wurtzite CoO(0001) with 5.7 bridging OH per nm² (a model of cobalt's native oxide) versus amorphous SiO2 with 4.1 OH per nm², initial uptake of Mo(C6H6)2 with no inhibitor, precursor at 10 Pa
functional: transition-state theory on r2SCAN+rVV10 (no better than guessing on published processes)
remark: this method missed its lab check on sticking probabilities; first steps on ideal surfaces, not a film's selectivity; one patch of a glass that a learned potential made; the limits are for a further step that takes 1 s or no time; the slab has a lower form; this approach missed its lab check on selectivity; uptake on SiO2 may be too low; uptake on oxidised Co may be too low
lower limit of log10 of the uptake rate on oxidised Co over that on SiO2 (150 °C): -2.2
lower limit of log10 of the uptake rate on oxidised Co over that on SiO2 (250 °C): -1.6
lower limit of log10 of the uptake rate on oxidised Co over that on SiO2 (350 °C): -1.3
upper limit of log10 of the uptake rate on oxidised Co over that on SiO2 (150 °C): 0.8
upper limit of log10 of the uptake rate on oxidised Co over that on SiO2 (250 °C): 3.4
upper limit of log10 of the uptake rate on oxidised Co over that on SiO2 (350 °C): 5.1